With ωB97M-V//ωB97X-D3(BJ), we obtain for the gas-phase dissociation 1,3-C4F6⁻ → CF2CFCFCF + F⁻ (parent molecule: hexafluoro-1,3-butadiene) (remark: not checked against measurements) a dissociation energy at 0 K of 2.49 eV.

Calculations on the gas-phase dissociation TaCl3(NEtMe)⁺ → TaCl3 + NEtMe⁺ (rearranged) with ωB97M-V//ωB97X-D3(BJ) (remark: not checked against measurements; a ground state's spin is unsure; spin-contaminated) yield a dissociation energy at 0 K of 2.48 eV.

With ωB97M-V//ωB97X-D3(BJ), we obtain for the gas-phase reaction MoOBr4⁻ → MoBr4⁻ + O (remark: not checked against measurements; unsure, as CCSD(T) disagrees) a dissociation energy at 0 K of 5.95 eV.

Calculations on the gas-phase reaction ReO3(OH)⁻ → ReO3 + OH⁻ with ωB97M-V//ωB97X-D3(BJ) (remark: not checked against measurements) yield a dissociation energy at 0 K of 4.51 eV.

With ωB97M-V//ωB97X-D3(BJ), we obtain for the reaction ZrCl⁻(g) → Zr(g) + Cl⁻(g) (remark: not checked against measurements; an atom's spin-orbit lowering may be too small) a dissociation energy at 0 K of 2.18 eV.

Calculations on the gas-phase dissociation HfCp(NH2)3⁻ → Hf(NH2)3⁻ + Cp with ωB97M-V//ωB97X-D3(BJ) (remark: not checked against measurements; the ion is at best metastable) yield a dissociation energy at 0 K of 3.37 eV.

With ωB97M-V//ωB97X-D3(BJ), we obtain for the gas-phase dissociation GeMe3(dmae)⁺ → GeMe2(dmae) + CH3⁺ (dmae: 2-dimethylaminoethoxo) (remark: not checked against measurements) a dissociation energy at 0 K of 5.86 eV.

Calculations on the gas-phase reaction SbHCl⁻ → SbCl⁻ + H with ωB97M-V//ωB97X-D3(BJ) (remark: not checked against measurements) yield a dissociation energy at 0 K of 2.61 eV.